First-principles data

Q: What does HSE06 give for a near-interface Ge dangling-bond defect backed by one Ge and two Si at SiO₂ on relaxed Si₀.₅Ge₀.₅(001) (1.4 Å into the Si0.5Ge0.5 from interface 1, total charge 0, reaction: Ge-Cl + H2O → Ge-OH + HCl) (remark: one path at one site in one model; the climb out of an intermediate well exceeds this barrier; more than one step, with one saddle converged; not checked against measurements)?
A: The reverse barrier is 0.09 eV.

Q: What does LDA give for a bilayer of α-In2Se3-type Al2Te3 (fourfold side down) sliding from AbBcA BaAcB to AbBcA CbBaC stacking (anion positions in capital letters, lowest atomic plane first) (remark: not checked against measurements; rough, as the gap is nearly or fully closed; the LDA lacks long-range dispersion)?
A: The interlayer binding energy (in AbBcA BaAcB stacking) is 10.56 meV/Å².

Task: estimate the dielectric-dependent r2SCAN hybrid on r2SCAN geometries result for interstitial O at the As core of the Frank partial of vacancy type in cubic GaAs in #216 (b = 1/3⟨111⟩, line direction ⟨110⟩, stacking fault on (111), lowest-energy core structure found, one defect per 16.0 Å of dislocation line) (remark: the same calculation in r2SCAN missed its lab check in Si).
Answer: Eb to the dislocation (q = 0, Eb > 0 attractive) 1.32 eV

Q: What does B3LYP-D4/C-PCM with 12 explicit outer waters give for [La(SO₄)(OH)(H₂O)₆] dissolved in water (dodecahedral, singlet, ligand bound by 1 sulfuryl O; ligand, in any protonation state: sulfate)?
A: The mean La–O(sulfuryl) bond length is 2.522 Å, the mean La–OH bond distance is 2.455 Å, the average La–Ow bond distance is 2.680 Å, the number of hydrogen bonds donated to outer-sphere water molecules is 10 and the no. of H-bonds accepted from outer H₂O is 11.

Task: estimate the HSE06 result for Na at the Al position (NaAl) in cubic ordered AlSb₀.₁₂₅As₀.₈₇₅ in #216 (site 16e of an ordered alloy, 4 As neighbours, ⟨d⟩ = 2.48 Å, all Δμ = 0 (elemental references)) (remark: not checked against measurements).
Answer: defect formation energy E^f for a mid-gap Fermi level 2.42 eV, favored charge state for the Fermi level at the gap center -2 e, energy of formation for net charge -1 with the electron chemical potential at the VBM 3.40 eV and energy of formation for net charge -2 with the electron chemical potential at the VBM 4.08 eV

Q: What does PBEsol on r2SCAN+rVV10 geometries give for a shorted capacitor of wurtzite ZnO (0001) between N-ended TiN(111) electrodes (8 cation planes thick, rock-salt TiN strained to fit the film, single domain) (remark: not checked against measurements; an electrode reconstructed; an interface reacted; a band edge may be pinned at the Fermi level)?
A: The through-thickness electric field in the film (positive along P, negative against it) is -1.7 MV/cm.

Task: estimate the TASK on r2SCAN geometries result for crystalline Si₃Ge (P-4m2) with 1.9×10²⁰ cm⁻³ of Bi impurities at 1.56% Ge-site occupancy (ordered alloy, neutral dopants in a periodic supercell, undoped r2SCAN lattice parameters, without SOC) (remark: the same calculation in HSE06 missed its lab check; the sampled k-points may miss some valleys).
Answer: optical effective mass for the same electron doping modelled by a uniform neutralising background instead of dopants 0.445 m_0 and unscreened plasma energy ħω_p of the undoped host at the same electron density in jellium 0.764 eV

Task: estimate the HSE06 on r2SCAN+rVV10 geometries result for a (001) superlattice composed of the perovskites SrTiO₃ and SrZrO₃ (period of 3 + 1 cation planes, relaxed to zero stress, Pc symmetry) (remark: not checked against measurements; its symmetry isn't settled).
Answer: calculated electronic band gap 3.8 eV